First-principles data

diamond cubic Si, Au–Te complex (AuSi–TeSi), ground-state structure at each charge state q
functional: hybrid DFT (HSE06)
remark: a charge isn't stable at this strain
strain-induced change in formation energy of the defect in charge state -1 with the Fermi level at the valence band maximum, most favourable orientation, (001) biaxial strain of -2%: 131 meV
strain-induced change in formation energy of the defect in charge state -1 with the Fermi level at the valence band maximum, most favourable orientation, (001) biaxial strain of +2%: -428 meV